| compound | space group | functional | result | lab value |
|---|---|---|---|---|
| Na4NpO5 | I4/m, no. 87 | r2SCAN shifted to the HSE06 gap | refractive index at 589 nm (E ⊥ c) 1.88; index of refraction along c at a wavelength of 589 nm 1.80 | - |
| BiCmO2Cl2 | P4mm, no. 99 | r2SCAN shifted to the HSE06 gap | refractive index at 589 nm (E ⊥ c) 2.30; index of refraction along c at a wavelength of 589 nm 2.23 | - |
| Cs2SiIBr5 | I4mm, no. 107 | r2SCAN+rVV10 shifted to the HSE06 gap | refractive index at 589 nm (E ⊥ c) 1.97; index of refraction along c at a wavelength of 589 nm 2.04 | - |
| Na2CuRhCl6 | R3, no. 146 | r2SCAN shifted to the HSE06 gap | refractive index at 589 nm (E ⊥ c) 3.35; index of refraction along c at a wavelength of 589 nm 3.50 | - |
| Rb3AgNp2O9 | P-3m1, no. 164 | r2SCAN shifted to the HSE06 gap | refractive index at 589 nm (E ⊥ c) 2.37; index of refraction along c at a wavelength of 589 nm 2.45 | - |
| Tl2InTiBr6 | P-1, no. 2 | r2SCAN+U+rVV10 shifted to the HSE06 gap | refractive index at 589 nm in a direction 22° from the b axis 2.33; n(589 nm) at 51° from c 2.40; refractive index at 589 nm in a direction 53° from the a axis 2.41 | - |
| tavorite LiNi(SO4)F | - | r2SCAN+U shifted to the HSE06 gap | n(589 nm) at 22° from c 1.62; refractive index at 589 nm in a direction 54° from the a axis 1.64; refractive index at 589 nm in a direction 38° from the b axis 1.65 | - |
| CsKSiSe2S | C2/m, no. 12 | r2SCAN+rVV10 shifted to the HSE06 gap | n (E ∥ b, λ = 589 nm) 1.94; n(589 nm) at 62° from c 2.08; refractive index at 589 nm in a direction 24° from the a axis 2.11 | - |
| Na3Nd2TmTe6 | C2/m, no. 12 | r2SCAN+rVV10 shifted to the HSE06 gap | n(589 nm, E ⊥ ab) 2.78; n (E ∥ b, λ = 589 nm) 3.11; refractive index for 589 nm light polarised parallel to the a-axis 3.11 | - |
| CuAmCl6 | C2/m, no. 12 | r2SCAN+rVV10 shifted to the HSE06 gap | n (E ∥ b, λ = 589 nm) 2.42; n(589 nm) at 53° from c 2.53; refractive index at 589 nm in a direction 34° from the a axis 5.02 | - |
| Co3TeO6 | R3, no. 146 | r2SCAN+U shifted to the HSE06 gap | refractive index at 589 nm (E ⊥ c) 2.13; index of refraction along c at a wavelength of 589 nm 2.09 | - |
| Bi17W3O33 | P1, no. 1 | r2SCAN+U shifted to the HSE06 gap | refractive index at 589 nm in a direction 28° from the a axis 2.34; refractive index at 589 nm in a direction 35° from the b axis 2.65; refractive index at 589 nm in a direction 61° from the b axis 2.68 | - |
| C18H10N2S2 | Pmn21 | r2SCAN+rVV10 shifted to the HSE06 gap | refractive index for 589 nm light polarised parallel to the a-axis 2.33; n (E ∥ b, λ = 589 nm) 2.29; index of refraction along c at a wavelength of 589 nm 1.80 | - |
| Ag2MnSnS4 | I-42m, no. 121 | r2SCAN shifted to the HSE06 gap | refractive index at 589 nm (E ⊥ c) 2.65; index of refraction along c at a wavelength of 589 nm 2.77 | - |
| HgInTeI | P3m1, no. 156 | r2SCAN+rVV10 shifted to the HSE06 gap | refractive index at 589 nm (E ⊥ c) 3.09; index of refraction along c at a wavelength of 589 nm 3.53 | - |
| CsKEu2I6 | Amm2, no. 38 | r2SCAN+rVV10 shifted to the HSE06 gap | refractive index for 589 nm light polarised parallel to the a-axis 1.82; n (E ∥ b, λ = 589 nm) 1.81; index of refraction along c at a wavelength of 589 nm 1.81 | - |
| K2Cu2ThTe4 | C2/m, no. 12 | r2SCAN+rVV10 shifted to the HSE06 gap | refractive index at 589 nm approximately along c* 2.87; n (E ∥ b, λ = 589 nm) 3.30; refractive index at 589 nm in a direction 8° from the a axis 3.43 | - |
| BaSe2 | C2/c, no. 15 | r2SCAN+rVV10 shifted to the HSE06 gap | n(589 nm, E ⊥ ab) 2.25; n (E ∥ b, λ = 589 nm) 2.93; refractive index for 589 nm light polarised parallel to the a-axis 4.15 | - |
| Rb2NaCrO4 | P2_1, no. 4 | r2SCAN+U shifted to the HSE06 gap | refractive index at 589 nm in a direction 24° from the a axis 1.79; n (E ∥ b, λ = 589 nm) 1.84; n(589 nm) at 27° from c 1.84 | - |
| FeCr2O4 | Cmcm, no. 63 | r2SCAN+U shifted to the HSE06 gap | refractive index for 589 nm light polarised parallel to the a-axis 2.39; n (E ∥ b, λ = 589 nm) 2.43; index of refraction along c at a wavelength of 589 nm 2.35 | FeCr2O4 (chromite, Fd-3m): refractive index 2.07 (at 589 nm), refractive index 2.1 (at 589 nm) |
| Rb3As2Br9 | P-3m1, no. 164 | r2SCAN+rVV10 shifted to the HSE06 gap | refractive index at 589 nm (E ⊥ c) 2.50; index of refraction along c at a wavelength of 589 nm 2.54 | - |
| C15H12ClN5O | P2_1, no. 4 | r2SCAN+rVV10 shifted to the HSE06 gap | refractive index at 589 nm in a direction 21° from the a axis 1.78; n (E ∥ b, λ = 589 nm) 1.92; n(589 nm) at 26° from c 2.03 | - |
| Hg2PdPuO6 | C2/m, no. 12 | r2SCAN shifted to the HSE06 gap | n(589 nm) nearly ⊥ bc 3.02; n(589 nm) at 23° from c 3.49; refractive index at 589 nm in a direction 22° from the b axis 3.58 | - |
| K3EuF7 | Cm, no. 8 | r2SCAN shifted to the HSE06 gap | refractive index at 589 nm in a direction 21° from the a axis 1.13; n(589 nm) at 57° from c 1.53; n (E ∥ b, λ = 589 nm) 1.83 | - |